Ca4C (space group #221)
functional: DFT-r2SCAN
ΔHf: 0.20 eV per atom

Zr4Pd4Sn3Sb (space group P-43m)
functional: DFT-r2SCAN
magnetic moment per atom: 0.00 μB/atom

NF3(0001) surface (space group #186)
functional: r²SCAN+rVV10
surface energy: 0.09 J m⁻²

BaReOs3Si4 (space group Cm)
functional: r²SCAN, with independent particles
extinction coefficient k of the film at 193 nm: 1.92
index of refraction of the film at 193 nm: 1.95
thickness for OD 3 at 193 nm: 55 nm

Pb7Mn2Si6O21 (space group #161)
functional: DFT-r2SCAN
average volume per atom: 14.5 Å³ per atom

Ge3P4 (space group #215)
functional: DFT-r2SCAN
ΔHf: 0.02 eV per atom

La4ScGaAl2O12 (space group #148)
functional: DFT-r2SCAN
magnetic moment per atom: 0.00 μB/atom

ordered Sn1.75Si0.25O (space group #81)
functional: DFT-r2SCAN
ΔHf: -1.04 eV per atom